Task: estimate the r2SCAN+rVV10 result for a single Bi atom adsorbed at an A-type, square-microfaceted step of Pt(111) (remark: this method missed its lab check on barriers; the slab's magnetism may be an artefact).
Answer: migration barrier on the upper terrace, by hopping 0.244 eV, step-edge diffusion barrier (hopping along the step's foot) 0.528 eV, descent saddle-point energy for the hop mechanism, relative to the upper-edge adsorption site 0.564 eV, excess energy of the hop-down transition state over the terrace-hop transition state 0.239 eV, step-descent barrier by exchange, from the upper step edge 0.610 eV and Ehrlich-Schwoebel (ES) barrier, exchange mechanism, as descent saddle minus terrace saddle 0.285 eV